First-principles data

According to SevenNet-0 (machine-learned potential), Mn2Fe3Pd3Ni2 (P4mm) (remark: not the ground state; doubtful: it relaxed to a cell whose proportions differ from the given one's by over 8%) has a V/N of 13 Å3/atom.
According to GGA-PBEsol, orthorhombic CsK2Li3Se3O12 (Imm2, no. 44) (remark: doubtful: the cell's symmetry or starting geometry may have kept it from a lower structure) has a V/N of 19 Å3/atom.